Formula, Case, Theory, Remark, Result
initially clean anatase TiO₂(101) after adsorption of 3.4 HBr/nm², 1.16 nm² supercell, r2SCAN+rVV10, -, "mean Bader charge before modification of surface O bonded to 1 H of the added atoms -1.04 e; final-state mean Bader charge of surface oxygen bonded to 1 added H -1.24 e; starting mean length of the surviving O–Ti back bonds at surface O to which 1 added H will be bonded 1.829 Å; average length of the unbroken O–Ti back bonds after surface modification, for surface O atoms with 1 added H attached 1.985 Å"
(0001)-oriented α-quartz SiO₂ taken from a bare surface of siloxane bridges to a loading of 1.4 adsorbed HF per nm², 1.44 nm² supercell, r2SCAN+rVV10, "a rebuilt layer, which a real surface needn't reach", "mean Bader charge before modification of surface Si bonded to 1 F of the added atoms 3.35 e; final-state mean Bader charge of surface silicon bonded to 1 added F 3.37 e; starting mean length of the surviving Si–O back bonds at surface Si to which 1 added F will be bonded 1.607 Å; average length of the unbroken Si–O back bonds after surface modification, for surface Si atoms with 1 added F attached 1.606 Å"
"Si₀.₅Ge₀.₅(100)-(2×1), one H on each dimer atom, with 4.9 H nm⁻² subsequently substituted by F", 1.23 nm² supercell, r2SCAN+rVV10, "a rebuilt layer, which a real surface needn't reach; one random arrangement of the alloy", "⟨q_Bader⟩ before modification, lifted surface Si bonded to 3 added F 0.96 e; average Bader atomic charge after the modification, for lifted surface Si bonded to 3 of the added F 2.60 e"
initially pristine wurtzite ZnO(10-10) with HF adsorbed at 1.5 nm⁻², 1.34 nm² supercell, r2SCAN+rVV10, -, "mean Bader charge before modification of surface O bonded to 1 H of the added atoms -1.24 e; final-state mean Bader charge of surface oxygen bonded to 1 added H -1.29 e; starting mean length of the surviving O–Zn back bonds at surface O to which 1 added H will be bonded 1.885 Å; average length of the unbroken O–Zn back bonds after surface modification, for surface O atoms with 1 added H attached 1.999 Å"
"Si(100)-(2×1) with one OH and one H on each dimer, all OH on the same side of the dimer row, after replacing 3.4 OH per nm² by Cl", 1.18 nm² supercell, r2SCAN+rVV10, -, "mean Bader charge before modification of surface Si bonded to 1 Cl of the added atoms 0.78 e; final-state mean Bader charge of surface silicon bonded to 1 added Cl 0.67 e; d_bb(Si–Si), mean over intact back bonds, before modification, surface Si bonded to 1 added Cl 2.378 Å; average length of the unbroken Si–Si back bonds after surface modification, for surface Si atoms with 1 added Cl attached 2.375 Å"
"fluorinated bixbyite In₂O₃(111) at 3.4 bridging F per square nanometre, following replacement of 0.6 O per square nanometre by 2 F apiece", 1.78 nm² supercell, r2SCAN+rVV10, -, "mean Bader charge before modification of surface In bonded to 1 F of the added atoms 1.94 e; final-state mean Bader charge of surface indium bonded to 1 added F 1.98 e; average bond length d_avg of unbroken back bonds to F and O (pre-modification, surface In that bonds to 1 added F) 2.185 Å; mean bond distance ⟨r⟩ after surface treatment for the surviving backbonds to F and O of a surface In atom with 1 newly attached F 2.187 Å"
initially bare a-HfO₂ with 15.1 HCl adsorbed per nm², 1.20 nm² supercell, r2SCAN+rVV10, "a rebuilt layer, which a real surface needn't reach; one patch of a glass that a learned potential made", "mean Bader charge before modification of surface Hf bonded to 1 Cl of the added atoms 2.66 e; final-state mean Bader charge of surface hafnium bonded to 1 added Cl 2.70 e; starting mean length of the surviving Hf–O back bonds at surface Hf to which 1 added Cl will be bonded 2.073 Å; average length of the unbroken Hf–O back bonds after surface modification, for surface Hf atoms with 1 added Cl attached 2.104 Å"
initially clean Al(110) after adsorption of 6.7 H atoms per nm², 0.90 nm² supercell, r2SCAN+rVV10, "a rebuilt layer, which a real surface needn't reach", "mean Bader charge before modification of surface Al bonded to 1 H of the added atoms -0.03 e; final-state mean Bader charge of surface aluminum bonded to 1 added H 0.51 e; d_bb(Al–Al), mean over intact back bonds, before modification, surface Al bonded to 1 added H 2.799 Å; average length of the unbroken Al–Al back bonds after surface modification, for surface Al atoms with 1 added H attached 2.826 Å"